DFT results

When interstitial P in 3C-SiC [F-43m] (charge +5, no free-carrier scattering, 1e20 defects/cm³) is calculated with HSE06 (partly with r2SCAN force constants) + T-matrix and Boltzmann transport (remark: the same calculation in r2SCAN missed its lab check on dopants that give free carriers; the defect's scattering is probably a little low), the mean phonon-defect scattering rate at 2 THz (force-constant perturbation only) is 0.12 ns⁻¹, the mean phonon-defect scattering rate at 3 THz (force-constant perturbation only) is 0.74 ns⁻¹, the mean phonon-defect scattering rate at 4 THz (force-constant perturbation only) is 2.8 ns⁻¹, the mean phonon-defect scattering rate at 6 THz (force-constant perturbation only) is 24 ns⁻¹, the mean phonon-defect scattering rate at 8 THz (force-constant perturbation only) is 170 ns⁻¹ and the mean phonon-defect scattering rate at 12 THz (force-constant perturbation only) is 250 ns⁻¹. When Sb on B's site in BN [F-43m] (charge +1, 1 unpaired electron, no free-carrier scattering, 1e20 defects/cm³) is calculated with PBEsol (partly with r2SCAN force constants) + T-matrix and Boltzmann transport (remark: the same calculation in r2SCAN missed its lab check on dopants that give free carriers; the defect's scattering is probably a little low; leaves out scattering by the defect's spin or reorientation; from a small supercell, whose images affect the defect strongly), the mean phonon-defect scattering rate at 3 THz (force-constant perturbation only) is 0.90 ns⁻¹, the mean phonon-defect scattering rate at 4 THz (force-constant perturbation only) is 3.4 ns⁻¹, the mean phonon-defect scattering rate at 6 THz (force-constant perturbation only) is 38 ns⁻¹, the mean phonon-defect scattering rate at 8 THz (force-constant perturbation only) is 310 ns⁻¹, the mean phonon-defect scattering rate at 12 THz (force-constant perturbation only) is 160 ns⁻¹ and the mean phonon-defect scattering rate at 16 THz (force-constant perturbation only) is 130 ns⁻¹. When Y on Mg's site in MgO [Fm-3m] (charge +1, no free-carrier scattering, 1e20 defects/cm³) is calculated with r2SCAN + T-matrix and Boltzmann transport (remark: this method missed its lab check on dopants that give free carriers; the defect's scattering is probably a little low), the mean phonon-defect scattering rate at 2 THz (force-constant perturbation only) is 0.11 ns⁻¹, the mean phonon-defect scattering rate at 3 THz (force-constant perturbation only) is 0.64 ns⁻¹, the mean phonon-defect scattering rate at 4 THz (force-constant perturbation only) is 2.6 ns⁻¹, the mean phonon-defect scattering rate at 6 THz (force-constant perturbation only) is 17 ns⁻¹, the mean phonon-defect scattering rate at 8 THz (force-constant perturbation only) is 78 ns⁻¹ and the mean phonon-defect scattering rate at 12 THz (force-constant perturbation only) is 180 ns⁻¹. We ran PBEsol (partly with r2SCAN force constants) + T-matrix and Boltzmann transport on Mg in an interstitial position (Mg(i)) in ZB indium phosphide (1×10²⁰ cm⁻³ of defects in the +2 charge state, neglecting phonon-carrier scattering) (remark: the same calculation in r2SCAN missed its lab check on dopants that give free carriers; the defect's scattering is probably a little low) and found that its mean phonon-defect scattering rate at 0.5 THz (force-constant perturbation only) is 0.019 ns⁻¹, its mean phonon-defect scattering rate at 1 THz (force-constant perturbation only) is 0.71 ns⁻¹, its mean phonon-defect scattering rate at 1.5 THz (force-constant perturbation only) is 20 ns⁻¹, its mean phonon-defect scattering rate at 2 THz (force-constant perturbation only) is 72 ns⁻¹ and its mean phonon-defect scattering rate at 3 THz (force-constant perturbation only) is 30 ns⁻¹. We ran PBEsol (partly with r2SCAN force constants) + T-matrix and Boltzmann transport on Cr at the In position (Cr(In)) in indium gallium zinc oxide [No. 160] (ordered supercell, q = 0, 3 unpaired spins, defect density 1e20 cm⁻³) (remark: the same calculation in r2SCAN missed its lab check; leaves out scattering by the defect's spin or reorientation; the real, disordered material conducts heat much less well) and found that its mean phonon-defect scattering rate at 0.5 THz (force-constant perturbation only) is 0.0024 ns⁻¹, its mean phonon-defect scattering rate at 1 THz (force-constant perturbation only) is 0.038 ns⁻¹, its mean phonon-defect scattering rate at 1.5 THz (force-constant perturbation only) is 0.22 ns⁻¹, its mean phonon-defect scattering rate at 2 THz (force-constant perturbation only) is 0.75 ns⁻¹, its mean phonon-defect scattering rate at 3 THz (force-constant perturbation only) is 12 ns⁻¹ and its mean phonon-defect scattering rate at 4 THz (force-constant perturbation only) is 22 ns⁻¹. We ran HSE06 (partly with r2SCAN force constants) + T-matrix and Boltzmann transport on Sb at the Ga position (Sb(Ga)) in zinc-blende gallium arsenide (1×10²⁰ cm⁻³ of defects in the +2 charge state, neglecting phonon-carrier scattering) (remark: the same calculation in r2SCAN missed its lab check on dopants that give free carriers; the defect's scattering is probably a little low; the change in the bonds probably reaches beyond the atoms calculated; from a small supercell, whose images affect the defect strongly) and found that its mean phonon-defect scattering rate at 0.5 THz (force-constant perturbation only) is 0.0045 ns⁻¹, its mean phonon-defect scattering rate at 1 THz (force-constant perturbation only) is 0.087 ns⁻¹, its mean phonon-defect scattering rate at 1.5 THz (force-constant perturbation only) is 0.57 ns⁻¹, its mean phonon-defect scattering rate at 2 THz (force-constant perturbation only) is 7.5 ns⁻¹, its mean phonon-defect scattering rate at 3 THz (force-constant perturbation only) is 16 ns⁻¹ and its mean phonon-defect scattering rate at 4 THz (force-constant perturbation only) is 2.5 ns⁻¹. When Sr at the Al position (Sr(Al)) in alpha-alumina (charge state -1, off-center Sr, free-carrier scattering neglected, defect concentration 1×10²⁰ cm⁻³) is calculated with HSE06 (partly with r2SCAN force constants) + T-matrix and Boltzmann transport (remark: the same calculation in r2SCAN missed its lab check on dopants that give free carriers; the defect's scattering is probably a little low), the mean phonon-defect scattering rate at 2 THz (force-constant perturbation only) is 0.72 ns⁻¹, the mean phonon-defect scattering rate at 3 THz (force-constant perturbation only) is 3.8 ns⁻¹, the mean phonon-defect scattering rate at 4 THz (force-constant perturbation only) is 14 ns⁻¹, the mean phonon-defect scattering rate at 6 THz (force-constant perturbation only) is 150 ns⁻¹, the mean phonon-defect scattering rate at 8 THz (force-constant perturbation only) is 160 ns⁻¹ and the mean phonon-defect scattering rate at 12 THz (force-constant perturbation only) is 220 ns⁻¹. When Sn at the Ga position (Sn(Ga)) in monoclinic gallium oxide (Ga_oct site, charge state +1, n_def = 1 × 10²⁰ cm⁻³, scattering by free carriers not included) is calculated with HSE06 (partly with r2SCAN force constants) + T-matrix and Boltzmann transport (remark: the same calculation in r2SCAN missed its lab check on dopants that give free carriers; the defect's scattering is probably a little low; the longest shear waves are probably too slow), the mean phonon-defect scattering rate at 1 THz (force-constant perturbation only) is 0.037 ns⁻¹. We ran r2SCAN + T-matrix and Boltzmann transport on Y at the Si position (Y(Si)) in zinc-blende Ge0.5Si0.5 (ordered structure, charge state +1, off-center Y, free-carrier scattering neglected, defect concentration 1 × 10²⁰ cm⁻³) (remark: this method missed its lab check on dopants that give free carriers; rough, as its electronic state depends on the k-points; the real, disordered material conducts heat much less well; sensitive to a small gap between the defect's levels) and found that its mean phonon-defect scattering rate at 0.5 THz (force-constant perturbation only) is 0.071 ns⁻¹, its mean phonon-defect scattering rate at 1 THz (force-constant perturbation only) is 1.3 ns⁻¹, its mean phonon-defect scattering rate at 1.5 THz (force-constant perturbation only) is 36 ns⁻¹, its mean phonon-defect scattering rate at 2 THz (force-constant perturbation only) is 94 ns⁻¹, its mean phonon-defect scattering rate at 3 THz (force-constant perturbation only) is 130 ns⁻¹ and its mean phonon-defect scattering rate at 4 THz (force-constant perturbation only) is 100 ns⁻¹. When a substitutional Ge impurity (Ge(Si)) in diamond cubic silicon (neutral point defects, number density 1·10²⁰ cm⁻³) is calculated with r2SCAN + T-matrix and Boltzmann transport (remark: this method missed its lab check), the mean phonon-defect scattering rate at 1 THz (force-constant perturbation only) is 0.00020 ns⁻¹, the mean phonon-defect scattering rate at 1.5 THz (force-constant perturbation only) is 0.0012 ns⁻¹, the mean phonon-defect scattering rate at 2 THz (force-constant perturbation only) is 0.0051 ns⁻¹, the mean phonon-defect scattering rate at 3 THz (force-constant perturbation only) is 0.060 ns⁻¹, the mean phonon-defect scattering rate at 4 THz (force-constant perturbation only) is 0.86 ns⁻¹ and the mean phonon-defect scattering rate at 6 THz (force-constant perturbation only) is 1.4 ns⁻¹. We ran r2SCAN + T-matrix and Boltzmann transport on C on Ga's site in zinc-blende GaP [F-43m] (charge +1, no free-carrier scattering, 1e20 defects/cm³) (remark: this method missed its lab check on dopants that give free carriers; the defect's scattering is probably a little low) and found that its mean phonon-defect scattering rate at 0.5 THz (force-constant perturbation only) is 0.0028 ns⁻¹, its mean phonon-defect scattering rate at 1 THz (force-constant perturbation only) is 0.051 ns⁻¹, its mean phonon-defect scattering rate at 1.5 THz (force-constant perturbation only) is 0.39 ns⁻¹, its mean phonon-defect scattering rate at 2 THz (force-constant perturbation only) is 2.6 ns⁻¹ and its mean phonon-defect scattering rate at 3 THz (force-constant perturbation only) is 31 ns⁻¹. When Cl on C's site in C [Fd-3m] (charge +1, no free-carrier scattering, 1e20 defects/cm³) is calculated with PBEsol (partly with r2SCAN force constants) + T-matrix and Boltzmann transport (remark: the same calculation in r2SCAN missed its lab check on dopants that give free carriers; from a small supercell, whose images affect the defect strongly; the force constants are rough), the mean phonon-defect scattering rate at 4 THz (force-constant perturbation only) is 2.2 ns⁻¹, the mean phonon-defect scattering rate at 6 THz (force-constant perturbation only) is 15 ns⁻¹, the mean phonon-defect scattering rate at 8 THz (force-constant perturbation only) is 80 ns⁻¹, the mean phonon-defect scattering rate at 12 THz (force-constant perturbation only) is 310 ns⁻¹, the mean phonon-defect scattering rate at 16 THz (force-constant perturbation only) is 160 ns⁻¹ and the mean phonon-defect scattering rate at 24 THz (force-constant perturbation only) is 120 ns⁻¹. We ran PBEsol (partly with r2SCAN force constants) + T-matrix and Boltzmann transport on Cl on N's site in wurtzite AlN [P63mc] (charge +2, no free-carrier scattering, 1e20 defects/cm³) (remark: the same calculation in r2SCAN missed its lab check on dopants that give free carriers; the defect's scattering is probably a little low) and found that its mean phonon-defect scattering rate at 2 THz (force-constant perturbation only) is 0.25 ns⁻¹, its mean phonon-defect scattering rate at 3 THz (force-constant perturbation only) is 1.6 ns⁻¹, its mean phonon-defect scattering rate at 4 THz (force-constant perturbation only) is 8.4 ns⁻¹, its mean phonon-defect scattering rate at 6 THz (force-constant perturbation only) is 140 ns⁻¹, its mean phonon-defect scattering rate at 8 THz (force-constant perturbation only) is 140 ns⁻¹ and its mean phonon-defect scattering rate at 12 THz (force-constant perturbation only) is 110 ns⁻¹. When Pt on Ga's site in wurtzite GaN [P63mc] (neutral, 3 unpaired electrons, 1e20 defects/cm³) is calculated with HSE06 (partly with r2SCAN force constants) + T-matrix and Boltzmann transport (remark: the same calculation in r2SCAN missed its lab check; leaves out scattering by the defect's spin or reorientation), the mean phonon-defect scattering rate at 1 THz (force-constant perturbation only) is 0.034 ns⁻¹, the mean phonon-defect scattering rate at 1.5 THz (force-constant perturbation only) is 0.20 ns⁻¹, the mean phonon-defect scattering rate at 2 THz (force-constant perturbation only) is 0.85 ns⁻¹, the mean phonon-defect scattering rate at 3 THz (force-constant perturbation only) is 21 ns⁻¹, the mean phonon-defect scattering rate at 4 THz (force-constant perturbation only) is 88 ns⁻¹ and the mean phonon-defect scattering rate at 6 THz (force-constant perturbation only) is 44 ns⁻¹. We ran HSE06 (partly with r2SCAN force constants) + T-matrix and Boltzmann transport on Zn in an interstitial position (Zn(i)) in bixbyite indium oxide (1×10²⁰ cm⁻³ of defects in the +2 charge state, neglecting phonon-carrier scattering) (remark: the same calculation in r2SCAN missed its lab check on dopants that give free carriers; the defect's scattering is probably a little low) and found that its mean phonon-defect scattering rate at 0.5 THz (force-constant perturbation only) is 0.13 ns⁻¹, its mean phonon-defect scattering rate at 1 THz (force-constant perturbation only) is 2.6 ns⁻¹, its mean phonon-defect scattering rate at 1.5 THz (force-constant perturbation only) is 19 ns⁻¹, its mean phonon-defect scattering rate at 2 THz (force-constant perturbation only) is 81 ns⁻¹, its mean phonon-defect scattering rate at 3 THz (force-constant perturbation only) is 130 ns⁻¹ and its mean phonon-defect scattering rate at 4 THz (force-constant perturbation only) is 120 ns⁻¹. When Ti at the B position (Ti(B)) in zinc-blende boron arsenide (charge-neutral, 1 unpaired spin, Ti relaxed off-center to an interstitial-like position next to a vacancy, 1 × 10²⁰ defects per cm³) is calculated with r2SCAN + T-matrix and Boltzmann transport (remark: this method missed its lab check; leaves out scattering by the defect's spin or reorientation; rough, as its electronic state depends on the k-points), the mean phonon-defect scattering rate at 1.5 THz (force-constant perturbation only) is 2.8 ns⁻¹, the mean phonon-defect scattering rate at 2 THz (force-constant perturbation only) is 18 ns⁻¹, the mean phonon-defect scattering rate at 3 THz (force-constant perturbation only) is 210 ns⁻¹, the mean phonon-defect scattering rate at 4 THz (force-constant perturbation only) is 150 ns⁻¹, the mean phonon-defect scattering rate at 6 THz (force-constant perturbation only) is 150 ns⁻¹ and the mean phonon-defect scattering rate at 8 THz (force-constant perturbation only) is 120 ns⁻¹. When H on N's site in beta-Si3N4 [P63/m] (2c (on the threefold axis) N site, charge +2, no free-carrier scattering, 1e20 defects/cm³) is calculated with r2SCAN + T-matrix and Boltzmann transport (remark: this method missed its lab check on dopants that give free carriers; the defect's scattering is probably a little low; this method makes the pure crystal's conductivity far too high; rough, as a distortion around the defect is nearly unstable), the mean phonon-defect scattering rate at 2 THz (force-constant perturbation only) is 0.76 ns⁻¹, the mean phonon-defect scattering rate at 3 THz (force-constant perturbation only) is 14 ns⁻¹, the mean phonon-defect scattering rate at 4 THz (force-constant perturbation only) is 87 ns⁻¹, the mean phonon-defect scattering rate at 6 THz (force-constant perturbation only) is 110 ns⁻¹, the mean phonon-defect scattering rate at 8 THz (force-constant perturbation only) is 110 ns⁻¹ and the mean phonon-defect scattering rate at 12 THz (force-constant perturbation only) is 110 ns⁻¹. When Ta on Zn's site in wurtzite ZnO [P63mc] (charge +3, no free-carrier scattering, 1e20 defects/cm³) is calculated with PBEsol (partly with r2SCAN force constants) + T-matrix and Boltzmann transport (remark: the same calculation in r2SCAN missed its lab check on dopants that give free carriers; the defect's scattering is probably a little low; the longest shear waves are probably too slow), the mean phonon-defect scattering rate at 0.5 THz (force-constant perturbation only) is 0.91 ns⁻¹ and the mean phonon-defect scattering rate at 1 THz (force-constant perturbation only) is 12 ns⁻¹.